{"compound": "MnPt5", "space_group": "C2/m", "method": "OFR2", "remark": "not the ground state; doubtful: it includes the strain energy of another functional's geometry", "formation energy per atom [eV/atom]": -0.22}
{"compound": "ordered ZnSi0.5Ge0.5P2", "space_group": "I-4", "method": "DFT-LDA", "formation energy per atom [eV/atom]": -0.28}
{"compound": "MgPt2Al", "space_group": "P4/mmm", "method": "optB88-vdW", "remark": "doubtful: it includes the strain energy of another functional's geometry", "formation energy per atom [eV/atom]": -0.97}
{"compound": "MnCo6P4", "space_group": "P-6m2", "method": "DFT-LDA", "remark": "doubtful: it includes the strain energy of another functional's geometry", "formation energy per atom [eV/atom]": -0.67}
{"compound": "LaCuNiGe2", "space_group": "P4/nmm", "method": "MACE-MPA-0 (machine-learned potential)", "formation energy per atom [eV/atom]": -0.66}
{"compound": "ordered In0.5Al0.25Ga0.25Ag3", "space_group": "I4/mmm", "method": "r2SCAN meta-GGA", "formation energy per atom [eV/atom]": -0.02}
{"compound": "MgCe6Sn", "space_group": "P4/mmm", "method": "MS0", "remark": "doubtful", "formation energy per atom [eV/atom]": -0.22}
{"compound": "Nb3Ti5C8", "space_group": "R3m", "method": "MACE-MPA-0 (machine-learned potential)", "formation energy per atom [eV/atom]": -0.77}